In the lab, CrSi2 (P6222) shows a = 4.426, c = 6.375 Å (single crystal, grown from tin flux, composition CrSi1.96). In the lab, unstrained CrSi2 (C40, P6222) shows a density of 4910 kg/m³.
Q: What does r²SCAN give for C40 CrSi$_{2}$ (+1.2% [0001] uniaxial strain)?
A: The a-axis length is 4.355 Å, the c-axis length is 6.392 Å, the mass density is 5.132 g/cm^3, the ⟨d$_{NN}$⟩ is 2.473 Å, the minimum distance from Si to its nearest neighbors is 2.472 Å and the longest Si–neighbour distance in the first coordination sphere is 2.519 Å.

Q: What does GGA-PBE give for LiVH$_{4}$ in I4$_{1}$md (remark: not the ground state)?
A: The calculated energy gap is 0.00 eV.

Q: What does DFT-LDA give for PbSi$_{7}$C$_{8}$ in P3m1?
A: The a-axis length is 3.138 Å, the c-axis length is 20.72 Å, the mass density is 4.697 g/cm^3, the ⟨d$_{NN}$⟩ is 1.889 Å, the minimum distance from C to its nearest neighbors is 1.820 Å and the longest C–neighbour distance in the first coordination sphere is 1.915 Å.

Q: What does GFN1-xTB (tight binding) give for Ga6SbAs5 in P3m1?
A: The atomic volume is 24.9 Å^3/atom.